ordered Sn0.25Si0.75 in R3m, No. 160, ε_[0001] = -3%, uniaxial
functional: GFN1-xTB (tight binding)
lowest q = 0 optical phonon frequency ν_opt (minus sign if imaginary): 46.84 1/cm

wurtzite copper monochloride in P63mc, No. 186
functional: DFT (PBEsol)
lowest q = 0 optical phonon frequency ν_opt (minus sign if imaginary): 35.33 1/cm

ordered AlSe0.5S0.5, nanosheet, constrained to the Ga2SeS lattice
functional: DFT (PBEsol)
lowest q = 0 optical phonon frequency ν_opt (minus sign if imaginary): 69.74 1/cm

In1 Mn3 Zn2 in P4/mmm, No. 123
functional: PET-OMat-S (machine-learned potential)
lowest q = 0 optical phonon frequency ν_opt (minus sign if imaginary): 84.85 1/cm

Mo1 S2 Se2 W1, nanosheet
functional: DFT (PBE)
lowest q = 0 optical phonon frequency ν_opt (minus sign if imaginary): 63.06 1/cm

F3 Li1 Mg1 in Pm-3m, No. 221
functional: DFT-LDA
lowest q = 0 optical phonon frequency ν_opt (minus sign if imaginary): -227.5 1/cm
mean high-frequency relative permittivity: 2.424
zero-frequency electronic refractive index (directional average): 1.557
optical birefringence (extraordinary minus ordinary): 0.000

cubic LaAlO3 in Pm-3m
functional: DFT (PBE)
lowest q = 0 optical phonon frequency ν_opt (minus sign if imaginary): 153.7 1/cm

Ba2ScTaO6 in P4/mmm
functional: MACE-MPA-0 (machine-learned potential)
lowest q = 0 optical phonon frequency ν_opt (minus sign if imaginary): -106.8 1/cm

Hg1 Ni1 Zn2 in P4/mmm, No. 123
functional: DFT (PBE)
lowest q = 0 optical phonon frequency ν_opt (minus sign if imaginary): 20.95 1/cm

Ru3 Si3 V1 Zr2 in Amm2, No. 38
functional: PET-OMat-S (machine-learned potential)
lowest q = 0 optical phonon frequency ν_opt (minus sign if imaginary): 102.3 1/cm

KBiO2 in R-3m, at 15 GPa
functional: DFT (PBE)
lowest q = 0 optical phonon frequency ν_opt (minus sign if imaginary): 75.64 1/cm

Sm1 Sr1 in R-3m, No. 166
functional: MACE-MPA-0 (machine-learned potential)
lowest q = 0 optical phonon frequency ν_opt (minus sign if imaginary): 22.58 1/cm

Ge3 Mg2 O8 in P63mc, No. 186
functional: rigid-ion Morse (force field)
lowest q = 0 optical phonon frequency ν_opt (minus sign if imaginary): 71.69 1/cm

KRbBi2F8 in P2/m
functional: SevenNet-0+D3(BJ) (machine-learned potential)
lowest q = 0 optical phonon frequency ν_opt (minus sign if imaginary): 28.54 1/cm

O6 Sn1 Ti2 in C222, No. 21
functional: rigid-ion Morse (force field)
lowest q = 0 optical phonon frequency ν_opt (minus sign if imaginary): 19.38 1/cm

Ge1 O6 Si2 in C2, No. 5, shear strain of +4.5% between the [010] and [100] directions
functional: rigid-ion Morse (force field)
lowest q = 0 optical phonon frequency ν_opt (minus sign if imaginary): 137.2 1/cm

Ag1 Hf1 Mg1 Tl1 in F-43m, No. 216
functional: DFT (PBEsol)
lowest q = 0 optical phonon frequency ν_opt (minus sign if imaginary): 98.30 1/cm

Sr2NbSnO6 in I4/m
functional: SevenNet-0 (machine-learned potential)
lowest q = 0 optical phonon frequency ν_opt (minus sign if imaginary): -73.55 1/cm

C1 S1 W1 in C2/m, No. 12
functional: PET-MAD-S 1.6 (machine-learned potential)
lowest q = 0 optical phonon frequency ν_opt (minus sign if imaginary): 80.07 1/cm

Cd2 Li1 in P6/mmm, No. 191, constrained to the LiAg2 lattice
functional: PET-OMat-S (machine-learned potential)
lowest q = 0 optical phonon frequency ν_opt (minus sign if imaginary): -52.96 1/cm

Pb1 Se1 Te1 Zn1 in R3m, No. 160
functional: MACE-MPA-0 (machine-learned potential)
lowest q = 0 optical phonon frequency ν_opt (minus sign if imaginary): 23.46 1/cm

MoSi2-type FeAl2
functional: DFT (PBEsol)
lowest q = 0 optical phonon frequency ν_opt (minus sign if imaginary): 266.1 1/cm

Bi1 Pt2 Sb1 Y2 in R3m, No. 160
functional: MACE-MPA-0 (machine-learned potential)
lowest q = 0 optical phonon frequency ν_opt (minus sign if imaginary): 57.59 1/cm

Hf1 O9 Pb3 Ti2 in Cmmm, No. 65
functional: SevenNet-l3i5 (machine-learned potential)
lowest q = 0 optical phonon frequency ν_opt (minus sign if imaginary): -195.9 1/cm